Simulation summary

Within rSCAN, 4H-ZnS in P63mc (started as P63mc (form 2)) (remark: doubtful: it includes the strain energy of another functional's geometry) is found to have an E_form of -0.99 eV/atom. In experiments on ZnS (β, F-43m), the formation enthalpy is -203 kJ/mol, or -1.05 eV/atom.